Ca at the Al position in zinc-blende AlP (μ_i = μ_i(pure element) for every species) was studied in r²SCAN with HSE06 band edges (remark: not checked against measurements), where its formation energy (E_F = E_g/2) equals 1.22 eV and its lowest-formation-energy charge state at midgap equals -1 e.
Within DD-PBE0 on HSE06 geometries, a defect pair of Ca at the Zr position and a vacant O site in m-O2Zr (charge +1, spin 1/2, on the O site with 3 Zr at a mean 2.09 Å, about C1 symmetry, nucleus: O with 3 Zr at 2.03 to 2.17 Å, 2.96 Å from the atom with the most spin) (remark: this charge is never the stable one) is found to have an isotropic part of the ¹⁷O hyperfine tensor of -2.71 MHz, a ¹⁷O anisotropic HFCC A_aniso (A∥ = A_iso + 2A_aniso) of -3.90 MHz, a C_Q(¹⁷O) of -0.87 MHz and a N↑ − N↓ in the atom's Voronoi cell of 0.021 electrons.
The band of the antisymmetric C-H stretch of CH3 bonded to N (the highest in wavenumber of 3 such; one mode per cell) at the reacting site before the step O-H* + (O)2Hf(NEtMe)2* → (O)3Hf(NEtMe)* + HNEtMe (earlier: Hf(NEtMe)4 binds at O-H and loses NEtMe as HNEtMe, then the grafted group loses NEtMe as HNEtMe to another O-H) on OH-terminated amorphous SiO2 (4.1 OH nm⁻²) (1.5 nm² surface cell) was studied in rev-vdW-DF2 (remark: not checked against measurements; one small patch, and a learned potential made the glass), where its per-cell infrared absorption intensity for light polarized normal to the surface equals 1.7 km/mol.
Within DD-PBE0 on HSE06 geometries, Si on La's site in hexagonal La2O3 [P-3m1] (charge 0, spin 1/2, about Cs symmetry, nucleus: Si with 4 O at 1.65 to 1.68 Å, part of the defect, 3.95 Å from the atom with the most spin) (remark: this charge is never the stable one; probably depends on the cell's size; the isotropic part lacks core polarization) is found to have an isotropic hyperfine constant a(²⁹Si) of -16.7 MHz and a silicon-29 dipolar hyperfine coupling constant (A∥ − A_iso)/2 of -0.36 MHz.
zb-ZnO:Ce with Ce on 2.08% of cation sites and compensating cation vacancies on 2.08% (no applied stress, one SQS realization with cell contents Zn46CeO48) was studied in r²SCAN+rVV10, where its mean q_B(Zn) equals 1.28 e, its mean q_B(Ce) equals 2.35 e and its mean q_B(O) equals -1.28 e.
A defect pair of Mg at the Al position and Si at the Al position in θ-Al2O3 (lowest-energy configuration for each charge state) was studied in HSE06 (remark: the pair may not be bound; not checked against measurements), where its algebraically smallest eigenvalue of P_ij, the elastic dipole tensor, in the -2 charge state with E_F at the valence-band edge (positive if the crystal expands) equals 4.1 eV, its intermediate principal double-force moment of the defect (elastic dipole, positive = expansive), charge -2, Fermi level at the top of the valence band equals 12.5 eV and its P_max(q = -2, E_F = E_VBM), largest eigenvalue of the elastic dipole tensor (positive = expansion) equals 21.6 eV.
Within TASK on r²SCAN+rVV10 geometries, Br-substituted γ-InSe (R3m, 2% Br on the Se site, 3.4×10²⁰ cm⁻³) (bulk layered host, neutral dopant superlattice, site next to 3 In on the +z side of its layer, pristine r2SCAN+rVV10 lattice constants, dopant site symmetry 3m, without spin-orbit coupling) (remark: the same calculation in HSE06 missed its lab check; another form is close in energy, and other methods may prefer it) is found to have a calculated doping-induced band gap change between the host-like band edges of -0.022 eV.
Within HSE06 on r²SCAN geometries, an O atom (neighbours Zn at 1.87 Å (which has 3 O), Zn at 1.96 Å (4 O), Zn at 1.97 Å (5 O), In at 2.26 Å (5 O); 2.96 Å from the defect) at an O vacancy (charge +2; the missing O was bonded to 1 Ga and 2 Zn; nearest metals Zn at 2.4 Å, Zn at 2.5 Å, Ga at 3.0 Å, Zn at 3.1 Å and Ga at 3.3 Å) in In-Ga-Zn oxide (amorphous, 1:1:2 metal atomic ratio) (remark: such values missed their lab check; a learned potential made the glass) is found to have a nuclear quadrupole coupling constant C_Q of ¹⁷O of 2.38 MHz and a η (EFG) of 0.61.
A triangular Rh island of 6 atoms on the (111) surface of Rh [No. 225] (enclosed by square-microfacet (A) steps, one atom high on bulk lattice sites, without reconstruction, 6×6 slab supercell) was studied in GGA-PBEsol, where its energy released on atomic relaxation equals 0.40 eV, its mean intra-island bond length equals 2.580 Å and its mean height ⟨h⟩ measured from the clean terrace equals 2.06 Å.
hydrogen interstitial near the interface between monoclinic ZrO2(001) and amorphous SiO2 (depth of 6.8 Å in amorphous SiO2 from interface 2, 1 O neighbor(s) in charge state +1, 1 Si neighbor(s) in charge state -1) was studied in HSE06 (remark: one site in one model; a metastable level; this method missed its lab check; includes rebonding), where its optical level for charge -1 to 0, above the valence-band maximum of monoclinic ZrO2 equals 0.73 eV, its relaxation energy after the vertical transition from charge -1 to 0 equals 2.97 eV and its total mass-weighted displacement, 0/-1 equals 8.6 amu^½ Å.
the reaction SiH3CH3* → CH3* + SiH3* on Ni/Si-terminated NiSi(111) precovered with 1.3 iPr-amd per nm² (1.54 nm² cell, iPr-amd: N,N'-diisopropylacetamidinate) was studied in optB88-vdW//rev-vdW-DF2 (remark: the same calculation in rev-vdW-DF2 missed its lab check on clean surfaces' barriers; the clean surface was searched harder than the layer; only an estimate, as no saddle converged; the clean surface's cell may differ in width; it binds differently on the clean surface), where its TS energy shift, covered minus clean surface, gas-referenced equals -0.13 eV.
a bilayer of GaSe-type Ga2SSe (Se-Ga-Ga-S from the bottom) on ZrS2 midway between AbC AccA and AbC BaaB stacking (stacking order: bottom → top, anions: uppercase, in-plane lattices: strained to match) was studied in rev-vdW-DF2 (remark: not checked against measurements; sensitive to the choice of valence shells), where its energy relative to AbC AccA stacking equals 20.29 meV per unit cell and its interlayer gap Δz between the interfacial atomic planes equals 3.191 Å.
Within r²SCAN molecular dynamics, the recoil ejection of Au from the surface of clean Au(100) (single trajectory, 4.465 eV recoil of the topmost Au atom along the outward surface normal, 8 Au–Au bonds to the substrate, cell area 1.35 nm², T = 0 K) is found to have a restoring force on the gold atom at t = 24.9 fs of 1.04 eV/Å, a restoring force on the gold atom at t = 52.64 fs of 1.37 eV/Å, a restoring force on the gold atom at t = 83.38 fs of 1.49 eV/Å, a restoring force on the gold atom at t = 112.35 fs of 1.42 eV/Å, a restoring force on the gold atom at t = 154.35 fs of 1.25 eV/Å and a restoring force on the gold atom at t = 202.35 fs of 0.95 eV/Å.
Within transition-state theory on rev-vdW-DF2//r²SCAN+rVV10, the reaction GeCl3* → GeCl2* + Cl* (decomposition of an adsorbed fragment; the group's Cl moves to a surface Si atom that is two bonds from its site, and its Ge atom bonds to a surface Si atom that is two bonds from its site) at the two atoms of one dimer (Si-GeCl3 and Si-Cl) on otherwise clean Si(001)-2×1 (2.36 nm² cell) (remark: r2SCAN+rVV10 missed its lab check on barriers; may be too high, as neighbouring dimers tilt alike at a saddle; the path was followed in a higher electronic state; the surface rearranged as it relaxed) is found to have a lg(k/s⁻¹), path start → TS, at 400 °C of 11.1, a lg(k/s⁻¹), path start → TS, at 600 °C of 11.5, a lg(k/s⁻¹), path start → TS, at 800 °C of 11.8 and a lg(k/s⁻¹), path start → TS, at 1000 °C of 12.0.
An O atom (neighbours Zn at 1.83 Å (which has 3 O), Zn at 1.87 Å (4 O), Zn at 1.89 Å (4 O)) in amorphous gallium-zinc oxide (2:1 Ga:Zn) (defect-free, melt-quenched sample 6, broadened by 1 eV, energy scale aligned to the experimental peak of ZnO) was studied in LAK with a full core hole on r²SCAN geometries (remark: such values missed their lab check; a learned potential made the glass), where its O K-edge onset energy (σ = 0.25 Mb) equals 531.66 eV, its normalized first moment of the O K-edge XAS spectrum over 528–548 eV equals 538.86 eV, its X-ray absorption peak energy E_p (O K edge, 1st of 3 peaks) equals 535.3 eV, its energy of the 2nd of 3 maxima in the oxygen K-edge X-ray absorption spectrum equals 538.4 eV and its O K-edge XANES peak position (peak 3 of 3) equals 545.7 eV.
Within r²SCAN, an O atom (bonded to 3 In; 2.89 Å from the defect) at an O vacancy holding one H (charge +1; as H on metal; the missing O was bonded to 1 In and 2 Ga; nearest metals Ga at 1.9 Å, Ga at 1.9 Å, In at 2.4 Å, In at 3.4 Å and Ga at 3.5 Å) in amorphous indium-gallium oxide (1:1 In:Ga) (remark: such values missed their lab check; a learned potential made the glass) is found to have a nuclear quadrupole coupling constant C_Q of ¹⁷O of 5.97 MHz and a η (EFG) of 0.29.